| Crystal | Space group | Method | net magnetic moment μ [Bohr magnetons per atom] |
|---|---|---|---|
| V2P | Pnma | DFT-r2SCAN | 0.00 |
| lanarkite (Pb2O5S) | - | DFT-r2SCAN | 0.00 |